Calculated properties

Calculations on cleavage on the (110) plane of ZnSe (F-43m) (cut between atomic planes 2.00 Å apart, with Zn and Se outermost on both sides) with r2SCAN meta-GGA yield a number of broken bonds per unit area of 8.8 per nm² and a longitudinal modulus along the plane normal of 113 GPa.